1. Ba4PtAg2 (space group C2/m), (110) surface, 13.5 Å film: optB88-vdW density of electronic states g(E) within roughly 0.2 eV on either side of the Fermi level 0.610 states/eV per atom
2. tetragonal ZnCaBa (space group P4/mmm, #123): DFT (PBEsol) density of electronic states g(E) within roughly 0.2 eV on either side of the Fermi level 0.869 states/eV per atom
3. Ru2AuAl3 (space group P4/mmm), (110) surface, 8.7 Å film: HSE06 hybrid DFT density of electronic states g(E) within roughly 0.2 eV on either side of the Fermi level 0.278 states/eV per atom
4. rhombohedral Al₆Ag (space group R3̄m, #166): r²SCAN+D3(BJ)-ATM density of electronic states g(E) within roughly 0.2 eV on either side of the Fermi level 0.332 states/eV per atom
5. tetragonal TaHfVC₃(110) surface (space group I4mm, #107), t_film = 4.4 Å: r2SCAN meta-GGA density of electronic states g(E) within roughly 0.2 eV on either side of the Fermi level 0.443 states/eV per atom
6. Pd2NiAu (space group R-3m), (10-10) surface, 7.9 Å film: HISS (remark: doubtful: the cells may be in different spin or electronic states, so their differences needn't come from the stated change) density of electronic states g(E) within roughly 0.2 eV on either side of the Fermi level 0.250 states/eV per atom, electron spin polarization in an energy window around E_F -18.32 %, highest spin moment of any atom 1.567 μB
7. YSc4 (space group I4/m), (110) surface, 10.4 Å film: WC density of electronic states g(E) within roughly 0.2 eV on either side of the Fermi level 2.126 states/eV per atom
8. Sr4Sb2N, (100) film, about 10 Å thick (on the ordered crystal's own axes), with P for the outermost Sb: HSE06 hybrid DFT density of electronic states g(E) within roughly 0.2 eV on either side of the Fermi level 0.826 states/eV per atom
9. monoclinic NiRuMo(010) surface (space group P2₁/m, #11), t_film = 10.6 Å: r2SCAN meta-GGA density of electronic states g(E) within roughly 0.2 eV on either side of the Fermi level 1.008 states/eV per atom
10. ScAgSn (space group P63mc): HSE06 hybrid DFT density of electronic states g(E) within roughly 0.2 eV on either side of the Fermi level 0.141 states/eV per atom
11. tetragonal In₂ZnPd₃(101) surface (space group P4/mmm, #123), t_film = 6.0 Å: r2SCAN meta-GGA density of electronic states g(E) within roughly 0.2 eV on either side of the Fermi level 0.438 states/eV per atom
12. orthorhombic Cu₆Ag(100) surface (space group Immm, #71), t_film = 3.9 Å: HSE06 hybrid DFT density of electronic states g(E) within roughly 0.2 eV on either side of the Fermi level 0.248 states/eV per atom
13. tetragonal Ga₂CuHf₂ (space group P4/mbm, #127): BEEF-vdW (remark: doubtful) density of electronic states g(E) within roughly 0.2 eV on either side of the Fermi level 0.412 states/eV per atom
14. tetragonal Nb₂Ti₂ZrN₅ (space group I4mm, #107): r2SCAN meta-GGA density of electronic states g(E) within roughly 0.2 eV on either side of the Fermi level 0.400 states/eV per atom
15. TaRhNiZn (space group I-4m2), (100) surface, 7.7 Å film: r2SCAN meta-GGA density of electronic states g(E) within roughly 0.2 eV on either side of the Fermi level 0.590 states/eV per atom
16. orthorhombic Zn₃Cu₂(100) surface (space group Fdd2, #43), t_film = 6.5 Å: r2SCAN meta-GGA (remark: doubtful: the cells may differ in a second way, such as a distortion that only some of them made, so their differences needn't come from the stated change) density of electronic states g(E) within roughly 0.2 eV on either side of the Fermi level 0.326 states/eV per atom